With OFR2, we obtain for BiTe [Fm-3m] a ⟨vF⟩ of 11.70 10⁵ m/s. Calculations on YAu2Al [Fm-3m] with HSE06 (remark: doubtful) yield a ⟨vF⟩ of 9.719 10⁵ m/s. With WC, we obtain for Ti3Sn [Pm-3m] (remark: doubtful) a ⟨vF⟩ of 1.845 10⁵ m/s. Calculations on V2Cu [Fmmm] (under biaxial strain of +2.4% in the (001) plane) with optB88-vdW yield a ⟨vF⟩ of 3.231 10⁵ m/s. Calculations on Hf2GaC [R3m] (at 8 gigapascals) with r²SCAN+SOC yield a ⟨vF⟩ of 6.269 10⁵ m/s. With GGA-PBEsol, we obtain for Fe3Ni [Immm] (at 2 gigapascals) a ⟨vF⟩ of 2.664 10⁵ m/s, a spin polarization around the Fermi energy of -54.03 % and a maximum local spin moment of 2.599 μ_B. With GGA-PBEsol, we obtain for InBi2 [P6/mmm] (+1.6% uniaxial strain along [1-100], other dimensions held) (remark: doubtful) a ⟨vF⟩ of 10.29 10⁵ m/s and a strain energy Es of 1.079 meV per atom. With MS2, we obtain for anti-CdI2-type Ta2C (shear strain of +2.25% between the [1-100] and [0001] directions) a ⟨vF⟩ of 4.299 10⁵ m/s. With PBEsol+SOC, we obtain for TlSb2 [P6/mmm] (using the TlBi2 cell parameters) (remark: doubtful) a ⟨vF⟩ of 8.867 10⁵ m/s. Calculations on HfZr2Cu [P4/mmm] with GGA-PBEsol (remark: doubtful) yield a ⟨vF⟩ of 2.944 10⁵ m/s. With r²SCAN, we obtain for AgSbTe2 [Cmmm] (using the AuSbTe2 cell parameters) (remark: doubtful) a ⟨vF⟩ of 8.099 10⁵ m/s. With r²SCAN, we obtain for AgSbO2 [R-3m] a ⟨vF⟩ of 3.147 10⁵ m/s. With GGA-PBEsol, we obtain for CsPrS2 [R-3m] (at 1 gigapascals) a ⟨vF⟩ of 0.464 10⁵ m/s, a spin polarization around the Fermi energy of 100 % and a maximum local spin moment of 1.974 μ_B. With LDA, we obtain for VFeCoGa [F-43m] (ε_[001] = +1.6%, uniaxial) a ⟨vF⟩ of 1.447 10⁵ m/s, a strain energy Es of 0.549 meV per atom and a σ_uniaxial (tensile > 0) of 0.507 GPa. Calculations on GaSnBi2 [Fm-3m] with LDA (remark: doubtful) yield a ⟨vF⟩ of 9.964 10⁵ m/s. Calculations on Hf2Sn [I4/mmm] (+1.5% biaxial strain in the (001) plane) with r²SCAN yield a ⟨vF⟩ of 3.563 10⁵ m/s, a strain energy Es of 6.596 meV per atom and an average in-plane stress (tensile positive) of 3.161 GPa. Calculations on InBi [P4/mmm] (at 2 GPa) with LDA (remark: doubtful) yield a ⟨vF⟩ of 8.620 10⁵ m/s. Calculations on AuInSn [R3m] with r²SCAN (remark: doubtful) yield a ⟨vF⟩ of 10.91 10⁵ m/s. Calculations on MgSc2Fe [P4/mmm] with GGA-PBEsol (remark: doubtful) yield a ⟨vF⟩ of 3.241 10⁵ m/s. With vdW-DF-cx, we obtain for HfN [F-43m] (remark: doubtful) a ⟨vF⟩ of 7.444 10⁵ m/s. Calculations on CaIn2Sb [P4/mmm] with LDA (remark: doubtful) yield a ⟨vF⟩ of 7.419 10⁵ m/s. Calculations on D022 NbPd3 [I4/mmm] (under biaxial strain of -2.4% in the (001) plane) with SCAN yield a ⟨vF⟩ of 4.873 10⁵ m/s, a strain energy Es of 19.15 meV per atom and an average in-plane stress (tensile positive) of -8.824 GPa. With LDA, we obtain for HfWCSi [R3m] (at 10 gigapascals) a ⟨vF⟩ of 3.612 10⁵ m/s. Calculations on TiNi2Pt [P4/mmm] (under biaxial strain of -1.5% in the (001) plane) with GGA-PBEsol yield a ⟨vF⟩ of 2.842 10⁵ m/s, a strain energy Es of 7.039 meV per atom and an average in-plane stress (tensile positive) of -5.948 GPa.